Computed values

Cs2SiBr6 [Fm-3m, #225] was studied in r2SCAN+rVV10, where its calculated band gap equals 2.0 eV.
Within HSEsol, Ba3Cu2Ge7S18 [P1] is found to have a calculated band gap of 2.3 eV.
Within r²SCAN, Mn2Co4InSb [P4/mmm, #123] is found to have a calculated band gap of 0.0 eV.
RbAlH2 [Cmcm] was studied in HSE, where its calculated band gap equals 1.6 eV.
Within GW (G0W0 from r2SCAN), KLiMgSe2 [I-4m2, #119] is found to have a calculated band gap of 4.4 eV.
Within r2SCANh, YAuO2 [P63/mmc, #194] is found to have a calculated band gap of 3.7 eV.
Within r2SCAN+U, Bi2MnFeO6 [Pc, #7] is found to have a calculated band gap of 0.6 eV.
Within DD-r2SCANH with spin-orbit coupling, Cs2P4S11 [C2, #5] is found to have a calculated band gap of 4.2 eV.
SrCa(CO3)2 [P21] was studied in HSE, where its calculated band gap equals 7.1 eV.
Experimentally, CoAs2 (P21/c) has a band gap of 0.35 eV (thermal gap, approximate). Within HSE, monoclinic CoAs2 is found to have a calculated band gap of 0.3 eV.
Within r²SCAN, AgHgSI [P2221, #17] is found to have a calculated band gap of 0.8 eV.
BeCO3 [Pna21, #33] was studied in r²SCAN, where its calculated band gap equals 6.5 eV.